Simulation summary

We ran HSE03 on the (001) surface of ZrNb2Mo2 (Cmcm) (9.3 Å film) and found that its work function Φ is 4.53 eV. When the (001) IrAg$_{2}$Zn$_{8}$ surface (Immm) (17.0 Å thick film) is calculated with r2SCAN meta-GGA, the work function Φ is 4.04 eV. When a (010)-oriented film of MoPt$_{2}$Si$_{2}$Ge (around 9 Å in thickness, indices relative to the ordered structure's axes) is calculated with MS-PBEl, the work function Φ is 4.05 eV. When a (110)-oriented film of CaHg (roughly 10 Å in thickness, outermost Hg sites occupied by Cd) is calculated with GGA-PBEsol, the work function Φ is 3.30 eV.